Crystal & Space group & Case & Method & Result \\
\hline
orthorhombic Fe2Co5Si & Pbam & - & DFT (r2SCAN) & heat of formation -0.17 eV atom⁻¹ \\
orthorhombic VSe5 & Cmcm & compare: elements & RPBE & RPBE band gap 0.00 eV \\
Pt2Mo-type MoNi2 & Immm & (013) surface, no spin & DFT (r2SCAN) & E_vac − EF 4.80 eV \\
monoclinic Cd(C4H3O2N2)Cl·H2O & P21/c & - & r²SCAN+rVV10 & bulk elastic modulus 23 GPa \\
monoclinic Ga4SnO8 & C2/m & - & DFT (r2SCAN) & theoretical band-gap energy 2.91 eV \\
tetragonal bismuth oxide iodide & P4/nmm & - & hybrid DFT (HSE06) & net spin moment 0.00 μ_B/atom \\
hexagonal Al4GeC4 & P63mc & - & r²SCAN+rVV10 & net spin moment 0.00 μ_B/atom \\
tetragonal Cu3SiSe4 & I-42m & - & DFT (r2SCAN) & minimum anti-site pair energy 1.08 eV \\